We ran r²SCAN on a (001)-oriented monoclinic hafnium(IV) oxide surface (P21/c) (5.3 Å slab) (remark: doubtful: it includes the strain energy of another functional's geometry) and found that its surface energy γ is 1.45 J/m2.

When the (001) surface of LiAlO2 (P41212) (6.3 Å film) is calculated with GGA-PBE (remark: doubtful: it includes the strain energy of another functional's geometry), the surface energy γ is 1.62 J/m2.

When the (100) surface of ZrGeTe (P4/nmm) (3.8 Å film) is calculated with GGA-PBEsol (remark: doubtful: it includes the strain energy of another functional's geometry), the surface energy γ is 0.96 J/m2.

When a (010)-oriented ordered W0.75Mo0.25 surface (Immm) (8.9 Å slab) is calculated with GGA-PBEsol, the surface energy γ is 3.48 J/m2.

We ran SevenNet-l3i5 (machine-learned potential) on a (100)-oriented ordered Zr0.5Ti0.5O2 surface (I-4m2) (7.8 Å slab) and found that its surface energy γ is 0.59 J/m2.

When a (001)-oriented NiCoFe2 surface (Cmcm) (4.1 Å slab) is calculated with DFT-LDA (remark: doubtful: it includes the strain energy of another functional's geometry), the surface energy γ is 2.52 J/m2.

When a (010)-oriented caesium lead bromide surface (Pnma) (4.5 Å slab) is calculated with revPBE (remark: doubtful: it includes the strain energy of another functional's geometry), the surface energy γ is -0.01 J/m2.

When a (010)-oriented ordered Zr0.5Hf0.5O2 surface (Pmmn) (3.5 Å slab) is calculated with DFT-LDA, the surface energy γ is 1.20 J/m2.

We ran PET-OMat-S (machine-learned potential) on the (001) surface of orthorhombic TiNiSi (Pnma) (3.5 Å film) and found that its surface energy γ is 2.18 J/m2.

We ran GGA-PBE on a (11-20)-oriented Al2InN3 surface (P3m1) (8.1 Å slab) and found that its surface energy γ is 1.50 J/m2.

We ran MACE-MPA-0 (machine-learned potential) on the (10-10) surface of LuY (R-3m) (5.0 Å film) and found that its surface energy γ is 0.89 J/m2.

When a (100)-oriented CuLiS2 surface (Pnnm) (5.8 Å slab) is calculated with GGA-PBE (remark: doubtful: it includes the strain energy of another functional's geometry), the surface energy γ is 0.19 J/m2.

We ran GGA-PBEsol on a (0001)-oriented Co3Ta surface (R-3m) (4.1 Å slab) and found that its surface energy γ is 2.85 J/m2.

When the (010) surface of RbK5Cl6 (C2/m) (13.4 Å film) is calculated with GGA-PBEsol, the surface energy γ is 0.28 J/m2.

We ran r²SCAN on a (11-20)-oriented AlB2P2As surface (P3m1) (10.0 Å slab) (remark: doubtful: it includes the strain energy of another functional's geometry) and found that its surface energy γ is 0.56 J/m2.

We ran GGA-PBE on a (110)-oriented ZnCdMg2O4 surface (P4mm) (11.1 Å slab) and found that its surface energy γ is 0.49 J/m2.